Simulation summary

## α-Ta2C in P-3m1, (0001) surface
r2SCAN meta-GGA results
γ_surf: 3.13 J/m^2

## rhombohedral Sr2PCl in #166, (10-14) surface plane
r2SCAN+rVV10 results
γ_surf: 0.53 J/m^2

## orthorhombic CdSbSe2Cl in #62, (101) surface plane
r2SCAN+rVV10 results
γ_surf: 0.30 J/m^2

## tetragonal Sm5Ir2Tl in #140, (001) surface plane
r2SCAN meta-GGA results
γ_surf: 0.79 J/m^2

## orthorhombic Ba2YCu2CoO7 in #47, (001) surface plane
r2SCAN meta-GGA results
γ_surf: 0.93 J/m^2

## monoclinic La5Ni2Cu5 in #12, (10-2) surface plane, nonmagnetic calculation
r2SCAN meta-GGA results
γ_surf: 0.89 J/m^2

## monoclinic Ni4Ge3Si in #11, (102) surface plane, nonmagnetic calculation
r2SCAN meta-GGA results
γ_surf: 1.62 J/m^2

## monoclinic Ca3Ga2P4 in #15, (010) surface plane
r2SCAN+rVV10 results
γ_surf: 0.83 J/m^2

## tetragonal BeCdSi2As4 in #82, (100) surface plane
r2SCAN meta-GGA results
γ_surf: 0.70 J/m^2

## monoclinic In3AsSe3 in #8, (31-1) surface plane
r2SCAN+rVV10 results
γ_surf: 0.55 J/m^2

## cubic W3Fe3N in #227, (100) surface plane
r2SCAN meta-GGA results
γ_surf: 2.90 J/m^2

## Ti(CO3)2 in Pa-3, (111) surface
r2SCAN meta-GGA results
γ_surf: 0.65 J/m^2